[DFT-r2SCAN] CsRbK2S2 (space group P4mm) (remark: without LO-TO splitting): highest optical phonon frequency at Γ = 193 cm⁻¹
[DFT-HSE06] Mo6CuAl (space group Pm-3): computed energy gap = 0.0 eV
[DFT (LDA)] Zr₃Co₆Al₂In (space group Immm): density of states within about 0.4 eV of the Fermi energy = 0.745 states/eV per atom, spin polarization around the Fermi energy = 12.38 %, max. atomic spin moment ms = 0.449 μ_B
[DFT-r2SCAN] Ba5In (space group P4/mmm) (remark: without LO-TO splitting): highest optical phonon frequency at Γ = 84 cm⁻¹
[DFT (LDA)] MgCd₄S₂Se₃ (space group Imm2): computed energy gap = 0.8 eV
[DFT-r2SCAN] NaInS₂ (space group P3̄m1): average ε∞ = 5.354, direction-averaged n(0) = 2.314, birefringence Δn (ne − no) = -0.319
[DFT-PBEsol] Cs6OTe2 (space group Fm-3m): average volume per atom = 41 Å³ per atom
[rev-vdW-DF2] Al₄Si₄AsP₃ (space group Cm): directional harmonic mean hole mass ⟨1/mh*⟩⁻¹ = 0.281 m_e